Calculated properties

At the rev-vdW-DF2 level, an ordered monolayer of the thiol C12H23F3S (R-SH → RS* + ½ H2, R = 12,12,12-trifluorododecyl) on clean W(110) (4.72 × 10¹⁴ molecules/cm², 1 per cell) shows a no. of gauche bonds in tails of 0 per cell, an average number of molecule–surface bonds of 3 per molecule and an average S–W bond length (molecule–surface) of 2.48 Å.

According to rev-vdW-DF2, an ordered monolayer of the aminosilane C22H49NSi (O-H* + R-SiMe2(NMe2) → O-SiMe2R* + HNMe2, R = octadecyl) on (0001)-oriented α-Al$_2$O$_3$ with a hydroxylated surface (15.3 bridging OH sites/nm²) (2.04 × 10¹⁴ molecules/cm², 2 per cell) has a no. of gauche bonds in tails of 0 per cell, an average number of molecule–surface bonds of 1 per molecule and an average Si–O bond length (molecule–surface) of 1.68 Å.